Simulation summary

formula & space group & functional & result \\
\hline
V3Al3Bi2Sb & #5 & PET-OMat-S (machine-learned potential) & VRH shear modulus G 64.09 GPa; E_VRH 158.4 GPa; highest zone-center phonon frequency of the computed cell 309.3 cm-1; enthalpy of mixing ΔH_mix from the P3112 end members VAlBi and VAlSb 8.289 meV per atom \\
BiSbSTe2 & #6 & PET-OMat-S (machine-learned potential) & VRH shear modulus G 9.89 GPa; E_VRH 23.75 GPa; VRH Poisson's ratio 0.201; longitudinal sound speed in the polycrystalline material 2.099 km/s; vt (polycrystal) 1.284 km/s; Debye temperature ΘD from the average sound velocity 130.0 K \\
Li2PdH4 & #139 & PET-OMat-S (machine-learned potential) & VRH shear modulus G 16.67 GPa; E_VRH 42.58 GPa; elastic tensor component C11 91.53 GPa; elastic tensor component C12 4.49 GPa; elastic tensor component C13 6.20 GPa; elastic tensor component C33 71.80 GPa \\
Cd2Hg6SeSTe6 & R3m & PET-MAD-S 1.6 (machine-learned potential) & VRH shear modulus G 11.68 GPa; E_VRH 31.99 GPa; elastic tensor component C11 61.88 GPa; elastic tensor component C12 32.78 GPa; elastic tensor component C13 27.89 GPa; elastic tensor component C33 67.90 GPa \\
TaPO5 & #129 & DFT-r2SCAN & VRH shear modulus G 75.71 GPa; E_VRH 193.7 GPa; elastic tensor component C11 372.2 GPa; elastic tensor component C12 61.37 GPa; elastic tensor component C13 80.06 GPa; elastic tensor component C33 185.6 GPa \\
Ga3PAsSb & Imm2 & MACE-MPA-0 (machine-learned potential) & VRH shear modulus G 32.09 GPa; E_VRH 81.80 GPa \\
Ru3TiAl2 & #164 & PET-OMat-S (machine-learned potential) & VRH shear modulus G 91.24 GPa; E_VRH 237.3 GPa; highest zone-center phonon frequency of the computed cell 316.9 cm-1; enthalpy of mixing ΔH_mix from the Pm-3m end members RuAl and RuTi -47.61 meV per atom; VRH Poisson's ratio 0.301; longitudinal sound speed in the polycrystalline material 6.310 km/s \\
Cs4SnTe4 & #215 & PET-OMAD-S (machine-learned potential) & VRH shear modulus G 4.74 GPa; E_VRH 12.19 GPa; elastic tensor component C11 18.97 GPa; elastic tensor component C12 4.68 GPa; elastic tensor component C44 3.59 GPa; highest zone-center phonon frequency of the computed cell 179.2 cm-1 \\
SnPtS2Se2 & #12 & PBE+D3(BJ) & VRH shear modulus G 23.84 GPa; E_VRH 59.28 GPa; VRH Poisson's ratio 0.243 \\
Ti2SiGe & C2/m & PET-MAD-S 1.6 (machine-learned potential) & VRH shear modulus G 40.42 GPa; E_VRH 109.4 GPa \\
ordered Ge1.5Sn1.5N4 & #174 & DFT-PBEsol & VRH shear modulus G 51.80 GPa; E_VRH 132.4 GPa; elastic tensor component C11 157.7 GPa; elastic tensor component C12 77.84 GPa; elastic tensor component C13 38.02 GPa; elastic tensor component C33 280.5 GPa \\
ScSbSe2Te & R3m & PET-OMAD-S+D3(BJ) (machine-learned potential) & VRH shear modulus G 28.90 GPa; E_VRH 72.78 GPa; elastic tensor component C11 86.25 GPa; elastic tensor component C12 24.93 GPa; elastic tensor component C13 35.10 GPa; elastic tensor component C33 92.15 GPa \\